DFT results

With HSE06 on r²SCAN geometries, we obtain for an In atom (neighbours O at 2.09, 2.16, 2.19 and 2.27 Å; H at 1.79 Å; nearest metal Ga at 2.99 Å; 1.79 Å from the defect) at an O vacancy holding two H (charge 0; as two H on metals; the missing O was bonded to 2 In, 1 Ga and 1 Zn; nearest metals In at 2.0 Å, Ga at 2.3 Å, In at 2.5 Å, Zn at 2.5 Å and Zn at 3.4 Å) in low-density amorphous InGaZnO4 (4.75 g/cm³) (remark: such values missed their lab check, which had only other elements; a learned potential made the glass) a ¹¹⁵In quadrupole coupling C_Q (eQV_zz/h) of 197 MHz and an electric field gradient asymmetry parameter of 0.71.